Simulation summary

crystal; method; remark; result
gas-phase reaction MoFCl5 → MoCl5 + F; a collision-limit estimate on PBE0-D3(BJ); not checked against measurements; "log10(k∞,max/s⁻¹) at 200 °C -11.6; log10(k∞,max/s⁻¹) at 300 °C -6.5; log10(k∞,max/s⁻¹) at 400 °C -3.0"
gas-phase reaction GeMe3(OtBu) → GeMe2(OtBu) + Me; a collision-limit estimate on r2SCAN-D4//PBE0-D3(BJ); not checked against measurements; "log10(k∞,max/s⁻¹) at 200 °C -14.7; log10(k∞,max/s⁻¹) at 300 °C -8.9; log10(k∞,max/s⁻¹) at 400 °C -4.8"
the gas-phase reaction Zr(NMe2)4(NHMe2) → Zr(NMe2)4 + HNMe2; a collision-limit estimate on ωB97M-V//PBE0-D3(BJ); not checked against measurements; log10(k∞,max/s⁻¹) at 200 °C 12.7
the gas-phase reaction Si(SiH3)(OMe)3 → Si(OMe)3 + SiH3; a collision-limit estimate on ωB97M(2)//PBE0-D3(BJ); not checked against measurements; "log10(k∞,max/s⁻¹) at 200 °C -18.8; log10(k∞,max/s⁻¹) at 300 °C -12.4; log10(k∞,max/s⁻¹) at 400 °C -7.9"